Computed values

DFT-r2SCAN run on VCu3 (P63/mmc) (remark: not the ground state) finished: Poisson's ratio (Voigt–Reuss–Hill average) = 0.338, isotropic aggregate V_P = 4.996 km s⁻¹, speed of sound (shear waves, polycrystal) = 2.471 km s⁻¹, elastic-constant Debye temperature T_D = 356.9 K
DFT (LDA) run on rock-salt BaO (Fm-3m) finished: Poisson's ratio (Voigt–Reuss–Hill average) = 0.289, isotropic aggregate V_P = 4.742 km s⁻¹, speed of sound (shear waves, polycrystal) = 2.584 km s⁻¹, elastic-constant Debye temperature T_D = 314.8 K; vs lab value: Poisson's ratio = 0.297 (rock salt, 298 K, adiabatic, Hill average of single-crystal constants, ultrasonic pulse), longitudinal speed of sound = 4.528 km/s (rock salt, 296 K, adiabatic, Hill average of single-crystal constants, ultrasonic pulse), transverse speed of sound = 2.476 km/s (rock salt, 296 K, adiabatic, Hill average of single-crystal constants, ultrasonic pulse), Debye temperature = 296.4 K (rock salt, 280 K, from elastic constants, Hill average of single-crystal constants)
DFT-r2SCAN run on V3Mo5 (Im-3m) finished: Poisson's ratio (Voigt–Reuss–Hill average) = 0.339, isotropic aggregate V_P = 6.413 km s⁻¹, speed of sound (shear waves, polycrystal) = 3.162 km s⁻¹, elastic-constant Debye temperature T_D = 431.4 K
DFT-PBEsol run on SrScNi2Ga2 (P-3m1), in the SrScPt2Ga2 lattice finished: Poisson's ratio (Voigt–Reuss–Hill average) = 0.255, isotropic aggregate V_P = 4.071 km s⁻¹, speed of sound (shear waves, polycrystal) = 2.334 km s⁻¹, elastic-constant Debye temperature T_D = 283.6 K
DFT-r2SCAN run on TiCu4Cd (F-43m) finished: Poisson's ratio (Voigt–Reuss–Hill average) = 0.293, isotropic aggregate V_P = 5.266 km s⁻¹, speed of sound (shear waves, polycrystal) = 2.847 km s⁻¹, elastic-constant Debye temperature T_D = 397.0 K
DFT-PBEsol run on LiTaO3 (Pm-3m) finished: Poisson's ratio (Voigt–Reuss–Hill average) = 0.278, isotropic aggregate V_P = 7.396 km s⁻¹, speed of sound (shear waves, polycrystal) = 4.099 km s⁻¹, elastic-constant Debye temperature T_D = 591.8 K; vs lab value: LiTaO3 (R3c): longitudinal speed of sound = 6.19 km/s, Debye temperature = 452 K (diffraction, tantalum-rich crystal, X-ray Debye-Waller factor); LiTaO3 (trigonal, R3c): Poisson's ratio = 0.207 (298 K, Hill average of measured adiabatic single-crystal elastic constants), transverse speed of sound = 3.514 km/s (298 K, Hill average of single-crystal elastic constants)
optPBE-vdW run on rocksalt SrO finished: Poisson's ratio (Voigt–Reuss–Hill average) = 0.231, isotropic aggregate V_P = 5.797 km s⁻¹, speed of sound (shear waves, polycrystal) = 3.428 km s⁻¹, elastic-constant Debye temperature T_D = 434.3 K; vs lab value: Poisson's ratio = 0.21, longitudinal speed of sound = 5.817 km/s (rock salt, single crystal, 298 K, Hill average from single-crystal constants, ultrasonic pulse), transverse speed of sound = 3.49 km/s (240 K, Hill average of single-crystal elastic constants), Debye temperature = 438.1 K (rock salt, 298 K, from elastic constants, Hill average of single-crystal elastic constants, ultrasonic pulse)
rVV10 run on 2H-VTe2 finished: Poisson's ratio (Voigt–Reuss–Hill average) = 0.272
optB86b-vdW run on LiLuPtGe (F-43m), in the LiLuNiGe lattice finished: Poisson's ratio (Voigt–Reuss–Hill average) = 0.333, isotropic aggregate V_P = 4.630 km s⁻¹, speed of sound (shear waves, polycrystal) = 2.316 km s⁻¹, elastic-constant Debye temperature T_D = 315.0 K
DFT (LDA) run on pyrite IrO2 finished: Poisson's ratio (Voigt–Reuss–Hill average) = 0.305, isotropic aggregate V_P = 6.632 km s⁻¹, speed of sound (shear waves, polycrystal) = 3.515 km s⁻¹, elastic-constant Debye temperature T_D = 554.9 K
rVV10 run on C16H8Br2As2O2 (P21/c) finished: Poisson's ratio (Voigt–Reuss–Hill average) = 0.315
MACE-MPA-0 (machine-learned potential) run on ScAu2Sn (R-3m) finished: Poisson's ratio (Voigt–Reuss–Hill average) = 0.441
BLYP run on V2MoFe (Fm-3m) finished: Poisson's ratio (Voigt–Reuss–Hill average) = 0.310, isotropic aggregate V_P = 6.489 km s⁻¹, speed of sound (shear waves, polycrystal) = 3.405 km s⁻¹, elastic-constant Debye temperature T_D = 475.2 K
optB88-vdW run on Cd3SbCl3 (Pm-3m) finished: Poisson's ratio (Voigt–Reuss–Hill average) = 0.321, isotropic aggregate V_P = 3.809 km s⁻¹, speed of sound (shear waves, polycrystal) = 1.956 km s⁻¹, elastic-constant Debye temperature T_D = 217.8 K
DFT-PBEsol run on Zr3TaC4 (Pm-3m) finished: Poisson's ratio (Voigt–Reuss–Hill average) = 0.207, isotropic aggregate V_P = 7.778 km s⁻¹, speed of sound (shear waves, polycrystal) = 4.726 km s⁻¹, elastic-constant Debye temperature T_D = 675.2 K
DFT-HSE06 run on LaCdIn5 (P4/mmm) finished: Poisson's ratio (Voigt–Reuss–Hill average) = 0.318, isotropic aggregate V_P = 3.206 km s⁻¹, speed of sound (shear waves, polycrystal) = 1.657 km s⁻¹, elastic-constant Debye temperature T_D = 183.4 K
DFT-r2SCAN run on PtCoAl (P-62m) finished: Poisson's ratio (Voigt–Reuss–Hill average) = 0.386, isotropic aggregate V_P = 4.483 km s⁻¹, speed of sound (shear waves, polycrystal) = 1.931 km s⁻¹, elastic-constant Debye temperature T_D = 273.0 K
DFT-PBEsol run on PtSTe (F-43m) finished: Poisson's ratio (Voigt–Reuss–Hill average) = 0.294, isotropic aggregate V_P = 3.088 km s⁻¹, speed of sound (shear waves, polycrystal) = 1.669 km s⁻¹, elastic-constant Debye temperature T_D = 190.5 K
DFT-PBEsol run on Ta3Ni (Pm-3n) finished: Poisson's ratio (Voigt–Reuss–Hill average) = 0.296, isotropic aggregate V_P = 4.768 km s⁻¹, speed of sound (shear waves, polycrystal) = 2.564 km s⁻¹, elastic-constant Debye temperature T_D = 338.4 K
DFT-r2SCAN run on Sr3SnS (Pm-3m) finished: Poisson's ratio (Voigt–Reuss–Hill average) = 0.208, isotropic aggregate V_P = 4.256 km s⁻¹, speed of sound (shear waves, polycrystal) = 2.583 km s⁻¹, elastic-constant Debye temperature T_D = 257.3 K
DFT-PBEsol run on MgNi2 (Fd-3m) finished: Poisson's ratio (Voigt–Reuss–Hill average) = 0.280, isotropic aggregate V_P = 6.207 km s⁻¹, speed of sound (shear waves, polycrystal) = 3.432 km s⁻¹, elastic-constant Debye temperature T_D = 488.2 K
DFT-PBEsol run on Rb2TaBr6 (Fm-3m), in the Cs2TaBr6 lattice finished: Poisson's ratio (Voigt–Reuss–Hill average) = 0.248, isotropic aggregate V_P = 1.842 km s⁻¹, speed of sound (shear waves, polycrystal) = 1.066 km s⁻¹, elastic-constant Debye temperature T_D = 109.3 K
DFT-PBEsol run on Ti3ZrO (Pm-3m) finished: Poisson's ratio (Voigt–Reuss–Hill average) = 0.299, isotropic aggregate V_P = 6.554 km s⁻¹, speed of sound (shear waves, polycrystal) = 3.509 km s⁻¹, elastic-constant Debye temperature T_D = 475.6 K
DFT-PBEsol run on Be4RuGe (F-43m) finished: Poisson's ratio (Voigt–Reuss–Hill average) = 0.305, isotropic aggregate V_P = 6.679 km s⁻¹, speed of sound (shear waves, polycrystal) = 3.539 km s⁻¹, elastic-constant Debye temperature T_D = 556.8 K